First-principles data

3C-carborundum, substitutional Mn impurity at the Si site, charge +1, 2 unpaired electrons, no free-carrier scattering, 1e20 defects/cm³ by PBEsol (partly with r2SCAN force constants) + T-matrix and Boltzmann transport (remark: the same calculation in r2SCAN missed its lab check on dopants that give free carriers; the defect's scattering is probably a little low; leaves out scattering by the defect's spin or reorientation; may not be converged in the phonon mesh; from a small supercell, whose images affect the defect strongly) => lattice thermal conductivity at 300 K (free paths limited by boundaries to 20 nm) 29.7 W/(m K), lattice thermal conductivity at 300 K (free paths limited by boundaries to 100 nm) 66.6 W/(m K), lattice thermal conductivity at 300 K (free paths limited by boundaries to 1000 nm) 127 W/(m K)